Simulation summary

The reaction Hf* + F* + Zn(C2H5)2(g) → Hf(C2H5)* + ZnF(C2H5)(g) at the added Hf atom (originally bonded to 6 F) on (100) HfF<sub>4</sub> with one additional HfF<sub>4</sub> unit (periodic surface cell, 1.52 nm² in area) was studied in HSE06-D3(BJ)//r2SCAN+rVV10 (remark: not checked against measurements), where its reaction energy of the ligand's uptake equals 1.01 eV. The reaction Hf* + Cl* + HNMe2(g) → Hf(NMe2)* + HCl(g) at a top Hf atom (originally bonded to 4 O and 3 Cl) on chlorinated monoclinic HfO2(-111), with 9.2 Cl per nm² (1.31 nm² cell) was studied in HSE06-D3(BJ)//r2SCAN+rVV10 (remark: not checked against measurements; includes the strain of a crowded layer; may include a rearrangement of the surface), where its reaction energy of the ligand's uptake equals 0.59 eV.